Simulation summary

Crystal; Space group; System; Functional; Volume [Å³/atom]
In4GaAsSb4; Imm2, No. 44; at 3 GPa; PBE0; 30.6